crystal	space group	functional	minimum distance from Ti to any other atom [angstrom]
TiGeO4	P21/c	DFT (r2SCAN)	1.940